Simulation summary

We ran r²SCAN+rVV10 on AgBi3Te5 (P3m1, trigonal) and found that its bulk elastic modulus is 35 GPa.
We ran r2SCAN on Lu2MoO6 (C2/c, monoclinic) and found that its bulk elastic modulus is 138 GPa.
We ran r²SCAN+U on CaV2O4 (Fddd, orthorhombic) and found that its bulk elastic modulus is 114 GPa.
When Gd2WO6 (C2/c, monoclinic) is calculated with r2SCAN, the bulk elastic modulus is 125 GPa.
When Pr3CuSi3 (Imm2, orthorhombic) is calculated with PBEsol, the bulk elastic modulus is 81 GPa.
We ran r2SCAN on RbMn4S8 (R-3m, rhombohedral) and found that its bulk elastic modulus is 25 GPa.
When Ba2AsS3I (Pnma, orthorhombic) is calculated with r²SCAN+rVV10, the bulk elastic modulus is 34 GPa.
When ScWSi (Pnma, orthorhombic) is calculated with r²SCAN+rVV10, the bulk elastic modulus is 165 GPa.
When NaAu3Ge (Pa-3, cubic) is calculated with r2SCAN, the bulk elastic modulus is 78 GPa.
We ran r²SCAN+U on BiCoO3 (Pnma) and found that its bulk elastic modulus is 164 GPa.
We ran r2SCAN on LaPtAl3 (I4mm, tetragonal) and found that its bulk elastic modulus is 98 GPa.
We ran r2SCAN on Ba6Au3Sb (Amm2, orthorhombic) and found that its bulk elastic modulus is 24 GPa.